DFT (PBEsol) predicts that FeGaGe (P4/nmm) has a volume per atom of 14 Å³ per atom.
HSE06+BSE gives Na₂O₆TeTi (R-3) a binding energy E_bind of the lowest momentum-direct exciton of 0.405 eV and a n_BSE(589 nm) of 2.183.
mTASK gives silver tetracyanoborate (P-43m) ([001] axis strained by -3%, remaining dimensions unchanged) a calculated lowest direct band-gap energy E_dir of 5.169 eV.
DFT (r2SCAN) gives ZnGa2S2Te2 (P1) a me* of 0.19 m₀.
DFT (r2SCAN) gives Pd2AgZn6 (P-62m) a DOS within ~0.2 eV of EF of 0.266 states/eV per atom.
In the lab, unstrained Cu2GeSe3 (Imm2) shows a band gap of 0.78 eV (direct). DFT (PBEsol) gives orthorhombic Cu2GeSe3 (Imm2) (+0.5% biaxial strain in the (010) plane) a calculated band gap of 0.0 eV.
DFT (r2SCAN) predicts that ideal beta-cristobalite GeO2 (Fd-3m) has a maximum zone-centre vibrational frequency of the computational cell of 1117 cm⁻¹.
BEEF-vdW predicts that C₄N₄PbS₄Sr (C2) has an E_form of -0.3 eV/atom.